Computed values

We ran PET-OMat-S (machine-learned potential) on Ag<sub>2</sub>Au<sub>4</sub>Sn<sub>3</sub> (C2/m) and found that its energy of formation is -0.08 eV per atom.